Computed values

Q: What does DFT-r2SCAN give for a Ni$_4$Sc$_3$Si$_4$(001) slab (Immm) (outermost layer Sc, subsurface 2 Ni and, on the other side, outermost layer ScSi$_2$, subsurface Sc)?
A: The mean surface energy is 1.77 J/m² and the mean tensile surface stress averaged over directions is 1.7 N/m.

Q: What does DFT-r2SCAN give for an ordered SrAu$_2$Ge$_{1.5}$Si$_{0.5}$(001) slab (P$\bar{4}$m2) (outermost layer a half layer of Sr, subsurface Au and, on the other side, outermost layer a half layer of Sr, subsurface Ge)?
A: The mean surface energy is 1.08 J/m² and the mean tensile surface stress averaged over directions is -0.5 N/m.

Task: estimate the DFT-r2SCAN result for the (101) surface of Ti2Pd2InBi (I-42d) (ending in Pd over TiBi, Pd and TiIn and, on the other side, ending in TiBi over Pd and TiIn).
Answer: mean surface energy 1.43 J/m² and mean tensile surface stress averaged over directions 1.5 N/m

Task: estimate the DFT-r2SCAN result for a MgPdY(0001) slab (P$\bar{6}$2m) (outermost layer Y$_3$Pd, subsurface Mg$_3$Pd$_2$ and, on the other side, outermost layer Mg$_3$Pd$_2$, subsurface Y$_3$Pd).
Answer: mean surface energy 1.13 J/m² and mean tensile surface stress averaged over directions 0.7 N/m